Calculated properties

Calculations on the reaction Pd* + 2 Cl* + CH3OH(g) → Pd vacancy + PdCl(OCH3)(g) + HCl(g) at a top Pd atom (originally bonded to 4 Cl) on α-PdCl2(110) (1.55 nm² cell) with HSE06-D3(BJ)//r²SCAN+rVV10 (remark: r2SCAN+rVV10 missed its lab check on which materials etch) yield an overall reaction energy per atom removed of 6.16 eV. Calculations on a Ga atom (bonded to 5 O; 3.70 Å from the defect) at an O vacancy holding two H (charge 0; as two H on metals; the missing O was bonded to 3 Ga; nearest metals Ga at 1.6 Å, Ga at 2.1 Å, Ga at 2.4 Å, In at 3.3 Å and Ga at 3.4 Å) in amorphous In-Ga-O with In:Ga = 1:1 with r2SCAN (remark: such values missed their lab check; a learned potential made the glass; includes a lasting rearrangement of the glass) yield a quadrupole coupling C_Q of ⁷¹Ga of -26.8 MHz and a field-gradient asymmetry η of 0.79. With r2SCAN, we obtain for an O atom (bonded to 2 In and 2 Zn; 3.43 Å from the defect) at an O vacancy holding one H (charge +1; as H on metal; the missing O was bonded to 5 Zn; nearest metals Zn at 1.9 Å, Zn at 2.0 Å, Zn at 2.1 Å, Zn at 2.4 Å and Zn at 2.5 Å) in amorphous In-Zn-O with In:Zn = 1:2 (remark: not checked against measurements; a learned potential made the glass; without the cell's charged background, about 0.2 eV higher per unit of positive charge; with the core hole its sign may differ) an initial-state O 1s binding-energy shift (relative to its element's mean in the defect-free film) of 0.21 eV and an initial-state O 1s binding-energy shift (relative to the same atom without the defect) of 0.08 eV. Calculations on a surface Al atom (bonded to 3 O, and to O of the adsorbate; 0.3 Å above the adsorbate-free surface's top heavy atom; one of 3 alike) beside intact adsorbed Ti(OMe)4 on pristine α-Al2O3(0001) (adsorbate coverage of 0.73 per nm²) with PBEsol ΔSCF on r²SCAN+rVV10 geometries (remark: its lab check passed, but had no case like this; its calibration, in a metal, may not carry over) yield a core-level Al 2p3/2 binding energy (from the vacuum level of the adsorbate-free surface, calibrated to one measured line) of 78.43 eV. With rev-vdW-DF2//r²SCAN+rVV10, we obtain for the etch step (*N)2(*NH)Si(NH2) + HCl(g) → (*N)(*NH)SiCl(NH2) + *NH (HCl breaking the Si-N back bond (to *N)) on amorphous Si3N4 surface terminated with 4.3 NH2 and 4.3 NH per nm² (at the silicon atom originally bound to nitrogen at 1.71, 1.71, 1.81 and 1.85 Å, with the 1.85 Å bond being cleaved, 1.16 nm² slab model) (remark: not checked against measurements; its edge-sharing tetrahedra may be unusually reactive; one patch of a glass that a learned potential made; one site of one small amorphous model; the surface is metastable, as it has a lower form) a reaction energy (from the separated reactants to the product) of -1.54 eV. With r²SCAN on HSE06 geometries, we obtain for Zn on Al's site next to Zr on Al's site in wurtzite AlN in P63mc (charge +1, spin 1/2, about Cs symmetry, nucleus: N with 3 Al at 1.90 Å and 1 Zn at 2.18 Å, with the most spin) a quadrupole coupling eQVzz/h of ¹⁴N of 4.77 MHz and a net spin on the atom (in its Voronoi cell) of 0.523 electrons. Calculations on one impact of a neutral 50 eV Ar atom on clean (110) surface of molybdenum (polar angle of incidence 75°, impact parameters of 1.79 Å and 1.24 Å with respect to two first-layer Mo atoms, surface temperature 0 K, evaluated when the force on the projectile peaks) with RPBE on r²SCAN geometries (remark: not checked against measurements; one trajectory, not a mean) yield a potential energy (relative to the slab at rest and the projectile far away) of 3.47 eV. Calculations on the gas-phase dissociation AlMe2(OSiMe3) → AlMe2 + OSiMe3 with CCSD(T)//ωB97X-D3(BJ) (remark: not checked against measurements) yield a bond dissociation energy at 0 K of 6.00 eV. Calculations on Au atom migration along the coincidence-matched Cu(111)/TiN(111) heterointerface with Ti-terminated TiN (domain-matched at 4:3 surface unit cells, 30° twist, TiN carrying strains of -2.4% and -2.4%) with PBEsol (remark: the same calculation in r2SCAN missed its lab check; an idealized interface) yield an activation energy including any defect formation (along [-101]) of 1.56 eV and an activation energy including any defect formation (along [1-21]) of 1.56 eV. Calculations on rs-Al0.67Sc0.33N with 4.17 cation% Mg and 4.17 cation% Si (zero stress, one Al28Sc16Si2Mg2N48 special quasirandom structure (SQS)) with LDA (remark: not checked against measurements) yield a lattice constant a of 4.179 Å. Calculations on Al on Zr's site next to a vacancy of O in HfZrO4 in Pc (polar orthorhombic phase, Hf and Zr in alternate (001) planes, charge 0, spin 1/2, on the O site with 2 Hf and 2 Zr at a mean 2.19 Å, about C1 symmetry, nucleus: O with 2 Hf at 2.11 to 2.19 Å and 2 Zr at 2.19 to 2.36 Å, 4.11 Å from the atom with the most spin) with HSE06 yield an isotropic ¹⁷O hyperfine coupling a of -7.74 MHz, an axial ¹⁷O hyperfine coupling b (A∥ = a + 2b) of -2.84 MHz, a net spin on the atom (in its Voronoi cell) of 0.050 electrons, a net s spin on the atom (in its PAW sphere) of 0.001 electrons and a net p spin on the atom (in its PAW sphere) of 0.009 electrons. With PBEsol on r²SCAN geometries, we obtain for a Sn_Ta center in tantalum disilicide (TaSi2) in P6222, hexagonal (remark: not checked against measurements) a solution energy (against bulk Sn and bulk Ta) of 5.34 eV. Calculations on the band of the O-H stretch of hydrogen-bonded OH bonded to Ga and In (one mode per cell) at the reacting site after the step O-AlCl2* + H2O → O-AlCl(OH)* + HCl (earlier: AlCl3 monomer binds at O-H and loses Cl as HCl) on OH-terminated amorphous InGaZnO4 (6.9 OH nm⁻²) (simulation cell of 1.2 nm²) with r²SCAN+rVV10 (remark: such values missed their lab check in r2SCAN+rVV10; one small patch, and a learned potential made the glass; noisy force constants; the product may have lower forms) yield a harmonic wavenumber of 3247 cm-1 and a harmonic wavenumber with D in place of H of 2369 cm-1. With RPBE-D3//r²SCAN+rVV10, we obtain for W(CO)6 adsorbed on the clean La2O3(0001) surface of the hexagonal phase (associative (non-dissociative) adsorption at 0.83 nm⁻²) (remark: not checked against measurements) an adsorption energy (negative if bound) of -0.26 eV. With RPBE on rescaled r²SCAN geometries, we obtain for a freestanding 1.31-nm-thick (110)-oriented thin film of Ru2Al3 in I4/mmm, tetragonal (6-layer slab at 300 K, current in the [1-10] direction) (remark: not checked against measurements) a ballistic conductance per width (Fermi level shifted by -0.2 eV) of 9.12 G₀/nm, a ballistic conductance per width (Fermi level shifted by -0.1 eV) of 8.09 G₀/nm, a ballistic conductance per width (Fermi level shifted by +0.1 eV) of 6.68 G₀/nm and a ballistic conductance per width (Fermi level shifted by +0.2 eV) of 5.26 G₀/nm. With ωB97M-V/C-PCM//B3LYP-D4 with no outer waters and a literature proton hydration energy, we obtain for the solution-phase equilibrium [Hg(C2H8N2)(H2O)3]²⁺ ⇌ [Hg(C2H8N2)(OH)(H2O)]⁺ + H⁺ + H2O (solvent: water) (ligand, in any protonation state: ethylenediamine) (remark: the same calculation in ωB97M-V/SMD missed its lab check) a pKa at 25 °C of -1.6. Calculations on a Sb_Y center in cubic yttrium oxide in Ia-3, cubic (Y site surrounded by 6 O atoms averaging 2.28 Å away, m_tot(q = +1) = 1 μB, m_tot(q = 0) = 0 μB) with DD-r²SCAN (remark: one charge is never the lowest (negative U)) yield a transition level above valence band (+1/0) of 3.37 eV and a transition level below conduction band (+1/0) of 3.45 eV. Calculations on the gas-phase dissociative electron attachment e⁻ + Sc(SMe)3 → Sc(SMe)2⁻ (rearranged) + SMe with r²SCAN-D4//ωB97X-D3(BJ) (remark: not checked against measurements) yield a thermochemical threshold energy at 0 K of 2.83 eV. Calculations on indium oxide (In2O3) in Ia-3, cubic (bixbyite, tensile strain along [110] with the remaining stresses zero) with r2SCAN yield a distance between the In-O neighbours that the load stretches most (at 12.5% tensile strain) of 2.354 Å, a distance between the In-O neighbours that the load stretches most (at 15% tensile strain) of 2.469 Å, a distance between the In-O neighbours that the load stretches most (at 16.2% tensile strain) of 2.566 Å and a distance between the In-O neighbours that the load stretches most (at 17.5% tensile strain) of 2.719 Å. Calculations on the band of the bend of CH bonded to two C and Co (mixed with the skeletal bend at CH bonded to two C and Co; the 6th highest in wavenumber of 6 such; 5 modes per cell) at the reacting site after the step CoCp(CO)2 → Co(C5H5)(CO)* + CO* on adsorbate-free Rh(111) (simulation cell of 1.0 nm²) with r²SCAN+rVV10 (remark: not checked against measurements; the product may have lower forms) yield an infrared intensity (per cell, field normal to the surface) of 32 km/mol. Calculations on an NbOI2-type monolayer of NbOI2 (at -1% biaxial strain, relaxed from a polar start) with r²SCAN+rVV10 (remark: not checked against measurements) yield a 2D stress along the metal-oxygen chain axis (positive if tensile) of -1.12 N/m and a 2D stress along the halogen-bridged axis (positive if tensile) of -0.81 N/m. Calculations on Na-substituted BaZrO3 perovskite (2 Na replacing Ba, 1 O vacancy, 8-f.u. cell) (most stable arrangement identified, unstressed, Pmm2 (No. 25)) with DD-PBE0 on r²SCAN+rVV10 geometries (remark: not checked against measurements) yield a computed band gap of 4.43 eV. With r²SCAN ΔSCF, we obtain for an O atom (neighbours Ga at 1.87 Å (which has 5 O), Zn at 1.95 Å (4 O), In at 2.03 Å (5 O); 2.87 Å from the defect) at interstitial H (charge -1; as H on metal; nearest metals Zn at 1.5 Å, Zn at 1.8 Å, Zn at 1.9 Å, Zn at 2.9 Å and Zn at 3.4 Å) in amorphous In-Ga-Zn-O (In:Ga:Zn = 2:1:3) (remark: not checked against measurements; a learned potential made the glass; usually not the lowest form at this charge; includes a lasting rearrangement of the glass; without the cell's charged background, about 0.2 eV higher per unit of positive charge) a core-level O 1s binding-energy shift (relative to its element's mean in the defect-free film) of -0.45 eV. Calculations on interstitial H near the interface of SiO2 on Si(111) (0.1 Å into the amorphous SiO2 from interface 1, bonded to 2 Si at charge +1, bonded to 1 Si at charge -1) with HSE06 (remark: one site in one model; a metastable level; its rebonding leaves an atom further out short of a bond; this method missed its lab check) yield a transition level above valence band of Si (0/-1) of 0.51 eV, a transition level below conduction band of Si (0/-1) of 0.62 eV, a transition level above valence band of amorphous SiO2 (0/-1) of 4.01 eV and a transition level below conduction band of amorphous SiO2 (0/-1) of 3.46 eV.